Crystal & Space group & Method & Optical constant k of the film at 248 nm & Real part of the film's complex refractive index at 248 nm \\
\hline
orthorhombic OPb & #72 & r²SCAN with the gap of HSE06, with independent particles & 1.44 & 2.83 \\
rhombohedral BIr3 & #167 & r²SCAN, with independent particles & 2.20 & 2.33 \\
orthorhombic Os4Ru4Sn3Ta4Ti3W12 & #65 & r²SCAN, with independent particles & 2.94 & 2.76 \\
tetragonal B6Ba2Ir3Os3Sr & #119 & r²SCAN, with independent particles & 1.63 & 2.74 \\
Ca3InO & Pm-3m & r²SCAN, with independent particles & 1.53 & 1.36 \\
Pt3P3S3Cl & Cc & r²SCAN with the gap of HSE06, with independent particles & 1.82 & 2.74 \\
monoclinic La6Ni6P16S & #8 & r²SCAN, with independent particles & 2.23 & 2.45 \\
monoclinic O5TaV & #9 & r²SCAN+U with the gap of HSE06, with independent particles & 1.19 & 2.83 \\